First-principles data

| formula | space group | theory | result |
|---|---|---|---|
| VMnGa | I4mm | HSE06 | elastic modulus C13 137.7 GPa; elastic modulus C33 272.0 GPa; elastic modulus C44 128.8 GPa; Voigt-Reuss-Hill Poisson ratio ν_VRH 0.259; longitudinal wave velocity of the polycrystalline aggregate 6.729 km/s; isotropic aggregate VS 3.839 km/s |
| CaZn3O4 | P-4m2 | PBEsol | elastic modulus C13 114.2 GPa; elastic modulus C33 132.1 GPa; elastic modulus C44 21.96 GPa; Voigt-Reuss-Hill Poisson ratio ν_VRH 0.410; longitudinal wave velocity of the polycrystalline aggregate 5.708 km/s; isotropic aggregate VS 2.231 km/s |
| CdAlPS | R3m | LDA | elastic modulus C13 51.22 GPa; elastic modulus C33 147.6 GPa; elastic modulus C44 28.05 GPa; Voigt-Reuss-Hill Poisson ratio ν_VRH 0.320; longitudinal wave velocity of the polycrystalline aggregate 5.606 km/s; isotropic aggregate VS 2.882 km/s |
| Cs2PbSe2O8 | R-3m | PBEsol | elastic modulus C13 19.85 GPa; elastic modulus C33 47.78 GPa; elastic modulus C44 17.46 GPa; Voigt-Reuss-Hill Poisson ratio ν_VRH 0.317; longitudinal wave velocity of the polycrystalline aggregate 3.061 km/s; isotropic aggregate VS 1.586 km/s |
| Ac2SH4 | R-3m | LDA | elastic modulus C13 36.68 GPa; elastic modulus C33 123.8 GPa; elastic modulus C44 29.82 GPa; Voigt-Reuss-Hill Poisson ratio ν_VRH 0.267; longitudinal wave velocity of the polycrystalline aggregate 4.167 km/s; isotropic aggregate VS 2.351 km/s |
| TaNiAl2 | P4/mmm | HISS | elastic modulus C13 129.3 GPa; elastic modulus C33 244.3 GPa; elastic modulus C44 134.4 GPa; Voigt-Reuss-Hill Poisson ratio ν_VRH 0.265; longitudinal wave velocity of the polycrystalline aggregate 5.951 km/s; isotropic aggregate VS 3.364 km/s |
| BaZnS2 | R-3m | PBEsol | elastic modulus C13 25.89 GPa; elastic modulus C33 65.01 GPa; elastic modulus C44 0.55 GPa; Voigt-Reuss-Hill Poisson ratio ν_VRH 0.448 |
| Zn2Ga2S5 | P-3m1 | rVV10 | elastic modulus C13 18.68 GPa; elastic modulus C33 68.91 GPa; elastic modulus C44 14.46 GPa; Voigt-Reuss-Hill Poisson ratio ν_VRH 0.287 |